Computed values

Within HSE06, a Si vacancy near the interface of SiO2 on the polar faces of 4H-SiC (model 4) (1.3 Å into the 4H-SiC from interface 2, the C face, (000-1), of 4H-SiC against SiO2, at a site bonded to 4 C) (remark: one site in one model; a metastable level; the defect moves or rebonds away from this site; includes a wider rearrangement of the stack; its rebonding leaves an atom further out short of a bond; this method missed its lab check; includes rebonding) is found to have an E_opt(-1 → 0) above EV of 4H-SiC of 1.64 eV, a Franck-Condon shift in the final state of the -1 → 0 charge transition of 0.73 eV and a mass-weighted distortion ΔQ (0/-1) of 8.2 amu^½ Å.